{"compound": "rock-salt magnesium oxide", "system": "Y at the Mg position (YMg)", "method": "DD-RSH-CAM", "distance from the Y atom to its nearest neighbour, O (charge +1) [Å]": 2.18, "displacement of the Y atom from the lattice site (charge +1) [Å]": 0.00}